YPt$_{5}$Al (#123) by r2SCAN -> absorption cross section per unit volume of a small sphere in water from 400 to 700 nm 10 μm²/μm³, absorption cross section per unit volume of a small sphere in water from 700 to 1350 nm 4.8 μm²/μm³
Mg$_{2}$Pd$_{4}$SnSb (#166) by r2SCAN -> absorption cross section per unit volume of a small sphere in water from 400 to 700 nm 22 μm²/μm³, absorption cross section per unit volume of a small sphere in water from 700 to 1350 nm 7.4 μm²/μm³